| Formula | Space group | Functional | Result |
|---|---|---|---|
| Sc$_{2}$ZrGa | P4/mmm, #123 | r2SCAN | N(E$_{F}$) 0.78 per eV per atom |
| Mg$_{4}$Rh$_{2}$Cu | R-3m, #166 | r2SCAN | ε$_{2}$^inter(0.5 eV) 59; ε$_{2}$^inter(0.75 eV) 64; ε$_{2}$^inter(1 eV) 31; ε$_{2}$^inter(1.25 eV) 28; ε$_{2}$^inter(1.5 eV) 23; ε$_{2}$^inter(2 eV) 15 |